Calculated properties

non-crystalline Si–B–Ba–O (23.8 at.% Si, 10 at.% B, 1.8 at.% Ba and 64.4 at.% O) by r2SCAN with HSE06's shift (remark: a learned potential made the glass) -> calculated Tauc gap 7.03 eV, refractive index at 633 nm 1.477
non-crystalline SbS (atomic ratio Sb:S = 46:54) by r2SCAN with HSE06's shift (remark: a learned potential made the glass; this method failed a lab check: Tauc gap, between like materials) -> calculated Tauc gap 1.41 eV